{"compound": "trigonal In₆N₅P", "space_group": "P3m1", "method": "PBE+D2", "average DOS within approximately ±0.4 eV of the Fermi level [states/eV per atom]": 0.069}
{"compound": "MnPBr", "space_group": "Pca21", "system": "(100) surface, 11.7 Å film", "method": "PBE", "remark": "not the ground state; doubtful: the gap is so narrow that the bands may be crossed or inverted", "theoretical band gap [eV]": 0.09}
{"compound": "CuPt-ordered GaAs₀.₅Sb₀.₅", "method": "LDA", "average DOS within approximately ±0.4 eV of the Fermi level [states/eV per atom]": 0.055}
{"compound": "rhombohedral PbGeCSi", "space_group": "R3m", "system": "phosphorus dopant on a carbon site, P doping level: 14.3%", "method": "AM05", "average DOS within approximately ±0.4 eV of the Fermi level [states/eV per atom]": 0.144}
{"compound": "orthorhombic ordered InBr₀.₅I₀.₅", "space_group": "Amm2", "system": "nanosheet, 3-layer-thick film", "method": "LDA", "remark": "doubtful", "electron affinity (EA) [eV]": 3.47}
{"compound": "monoclinic RuCoSi₂ (ruthenium cobalt silicide)", "space_group": "P2₁", "system": "(001) facet, thickness t = 4.6 Å", "method": "PBEsol", "specific surface energy [J/m²]": 2.19}
{"compound": "tetragonal CoNiCuAl intermetallic", "space_group": "I4̄m2", "method": "PBEsol", "average DOS within approximately ±0.4 eV of the Fermi level [states/eV per atom]": 1.094, "near-E_F spin polarization [%]": -43.50, "largest single-site spin moment (m_max) [μB]": 0.700}
{"compound": "monoclinic CoPdSi₂ (cobalt palladium silicide)", "space_group": "P2₁", "system": "(100) facet, thickness t = 9.2 Å", "method": "PBE", "work function Φ [eV]": 4.62}
{"compound": "(100) tetragonal ordered Sn₀.₅Si₀.₅O₂ surface", "space_group": "P4̄2₁m", "system": "thickness t = 8.9 Å", "method": "LDA", "valence band maximum below the vacuum level [eV]": 7.92}
{"compound": "orthorhombic titanium orthosilicate", "space_group": "Cmmm", "system": "silver dopant on a silicon site, site fraction 1/4", "method": "PBE", "remark": "doubtful: it includes the strain energy of another functional's geometry", "substitutional energy [eV]": 8.77}
{"compound": "(112̄0) rhombohedral ordered In₀.₄Al₀.₆Sb surface", "space_group": "R3m", "system": "thickness t = 4.5 Å", "method": "r²SCAN+D4", "remark": "doubtful: it includes the strain energy of another functional's geometry", "specific surface energy [J/m²]": 0.52}
{"compound": "In4Te2SeS", "space_group": "Pm", "method": "PBE+D3(BJ)", "remark": "without LO-TO splitting", "highest optical phonon frequency at Γ [cm-1]": 253}